MgCr5Se8 [I-4m2], Mo substituting for Cr (4-fold site), 1 in 10 | DFT-LDA (remark: doubtful: the average over energy may be far from the value at the Fermi level itself, and can even change the other way) | near-Fermi-level density of states (DOS, window half-width ≈ 0.4 eV): 0.383 states/eV per atom | spin polarization near the Fermi level: 57.37 %
AlIn$_5$ [Cmmm, orthorhombic], neutral In vacancy (site 2 of 3), 36-atom simulation cell | r2SCAN meta-GGA | near-Fermi-level density of states (DOS, window half-width ≈ 0.4 eV): 0.434 states/eV per atom
AlFeRuMn [R3m, rhombohedral], neutral Mn-on-Al antisite defect, 32-atom simulation cell | HISS | near-Fermi-level density of states (DOS, window half-width ≈ 0.4 eV): 0.349 states/eV per atom | spin polarization near the Fermi level: -16.69 % | net spin magnetization integrated over the cell: 20.12 μ_B | highest spin magnetic moment among all atomic sites: 4.032 μ_B
V$_3$Ta$_3$Si$_2$ [R32, rhombohedral] | r2SCAN+SOC | near-Fermi-level density of states (DOS, window half-width ≈ 0.4 eV): 1.061 states/eV per atom
Cu9Zn2Ge [P4/mmm] | DFT-LDA | near-Fermi-level density of states (DOS, window half-width ≈ 0.4 eV): 0.281 states/eV per atom
Al$_2$CoIr$_2$MnTi$_2$ [P$\bar{4}$m2, tetragonal], neutral Co-on-Mn antisite defect, 32-atom simulation cell | DFT (PBEsol) | near-Fermi-level density of states (DOS, window half-width ≈ 0.4 eV): 0.360 states/eV per atom | spin polarization near the Fermi level: 28.92 % | net spin magnetization integrated over the cell: 2.039 μ_B | highest spin magnetic moment among all atomic sites: 0.669 μ_B
Ga$_8$RuZr$_2$ [P4/mmm, tetragonal] | DFT (PBEsol) | near-Fermi-level density of states (DOS, window half-width ≈ 0.4 eV): 0.373 states/eV per atom
Rh$_9$La$_3$P$_2$ [P$\bar{3}$m1, trigonal], neutral Rh-on-P antisite defect, 28-atom simulation cell | r2SCAN+SOC | near-Fermi-level density of states (DOS, window half-width ≈ 0.4 eV): 0.815 states/eV per atom
InTi$_4$N$_2$S [P$\bar{6}$m2, hexagonal], substitutional Cd impurity at the In site, 1 of 4 replaced | vdW-DF3-opt1 | near-Fermi-level density of states (DOS, window half-width ≈ 0.4 eV): 0.485 states/eV per atom
AuLa$_2$Ge [P4/mmm, tetragonal] | r2SCAN-L | near-Fermi-level density of states (DOS, window half-width ≈ 0.4 eV): 0.836 states/eV per atom
L21 AlCu$_2$Mn, substitutional Si impurity at the Al site, x_Si = 12.5% | r2SCAN meta-GGA | near-Fermi-level density of states (DOS, window half-width ≈ 0.4 eV): 0.307 states/eV per atom | spin polarization near the Fermi level: -10.57 % | net spin magnetization integrated over the cell: 30.22 μ_B | highest spin magnetic moment among all atomic sites: 3.854 μ_B
Ta$_5$TiC$_3$ [R3, rhombohedral], substitutional Mo impurity at the Ta site (site 2 of 3), 1 of 20 replaced | DFT (PBEsol) | near-Fermi-level density of states (DOS, window half-width ≈ 0.4 eV): 0.475 states/eV per atom